Computed values

Compound  Functional  Remark  Harmonic free energy of adsorption at 10 Pa and 200 °C [eV]  Harmonic free energy of adsorption at 10 Pa and 300 °C [eV]  Harmonic free energy of adsorption at 10 Pa and 400 °C [eV]
NHNH on Ru(0001)  RPBE//rev-vdW-DF2  the same calculation in rev-vdW-DF2 missed its lab check on binding energies  -0.32  -0.06  0.20